Simulation summary

rev-vdW-DF2 predicts that Zn3MgSi4N8 [R-3m] (remark: doubtful: it includes the strain energy of another functional's geometry) has a ΔE_mix vs. R-3m ZnSiN2 and R-3m MgSiN2 of -4.640 meV/atom.